Calculated properties

compound	case	functional	remark	ΔEB(Ni 2p3/2) relative to the substrate line [eV]
pristine (010) facet of Pnma NiSi (smallest lattice constant b)	Ni atom (bonded to 4 C, and to Si and 2 Ni of the surface) of intact adsorbed Ni(CO)4, coverage 0.89 per nm²	PBEsol ΔSCF on r2SCAN+rVV10 geometries	its lab check passed, but had no case like this; the thin slab distorts; the surface is metastable, as it has a lower form; partly dissociated, with a bond stretched by over 18%; at best metastable, as a reacted form is lower; less sure for a transition metal in a compound	0.38